Simulation summary

PdNiSi2 (Pmn21), (100) surface, 6.8 Å film / revPBE (remark: doubtful: it includes the strain energy of another functional's geometry) / surface energy per unit area: 1.6 J/m²
monoclinic ordered Sn0.5Ge0.5S (Cm), (0 1 0) face, 7.8 Å slab / DFT-LDA / surface energy per unit area: 0.3 J/m²